1. CrPt₆Ga (P4/mmm): r2SCAN meta-GGA ΔHf -0.39 eV per atom
2. Ni₂AuSn (Amm2): DFT-LDA (remark: doubtful: it includes the strain energy of another functional's geometry) ΔHf -0.05 eV per atom
3. FeCo₃ (P-6m2): PET-OMat-S (machine-learned potential) ΔHf 0.04 eV per atom
4. FeIr₄Zn₂Sn (P4/mmm): MACE-MPA-0 (machine-learned potential) (remark: doubtful: it relaxed to a cell whose proportions differ from the given one's by over 8%) ΔHf -0.11 eV per atom